First-principles data

formula & case & theory & remark & initial-state Bader charge of Mo (no core hole) [e] & net Bader charge of the core-ionized molybdenum atom, core-hole charge included [e] & range of initial-state Mo 3d5/2 core-level shifts among like atoms (max − min) [eV] \\
\hline
pristine Mo(110) & surface Mo atom (bonded to 10 Mo, and to F of the adsorbate; level with the adsorbate-free surface's top heavy atom; one of 5 alike) beside reacted SF4 (split into S (on Mo) and 4 × F (on Mo)), surface coverage 0.89 nm⁻² & r²SCAN on r²SCAN+rVV10 geometries & other products may be lower & 0.23 & -0.20 & 0.16 \\